Simulation summary

r²SCAN+rVV10 shifted to the HSE06 gap predicts that Rb3BiSc2Se6 [No. 12] has a photon energy at which the direct absorption coefficient reaches 1 μm⁻¹ of 3.20 eV, a calculated onset–gap separation (E_onset − E_gap) of 0.34 eV, a photon energy at which the direct absorption coefficient reaches 10 μm⁻¹ of 3.24 eV, a 589 nm absorption coefficient due to k-conserving transitions of 0.00 per μm and a limiting efficiency of a 0.5-micrometre-thick solar cell based on the direct absorption spectrum of 2.5 %. r²SCAN shifted to the HSE06 gap gives Li2SrCeF8 [No. 82] a long-wavelength index of refraction of 1.55, an ion-clamped dielectric constant of 2.41, a RI at 589 nm of 1.58, a Δn (long-wavelength limit) of 0.030, a birefringence at a wavelength of 589 nm of 0.034 and a reciprocal dispersive power of 32.